Computed values

[DFT (PBEsol)] TiTaN2(10-10) surface (space group #164), film 10.2 angstroms in thickness: DOS within ~0.2 eV of EF = 0.491 states/eV per atom
[DFT (PBEsol)] CrMnB8 (space group #12): DOS within ~0.2 eV of EF = 0.165 states/eV per atom